{"formula": "Cr3Ir20C6", "sg": "Fm-3m", "xc": "GGA-PBE", "mean atomic volume [Å³ per atom]": 12.8}
{"formula": "trigonal ordered Sn0.25Si0.75", "sg": "P-3m1, No. 164", "xc": "GGA-PBE", "mean atomic volume [Å³ per atom]": 23.9}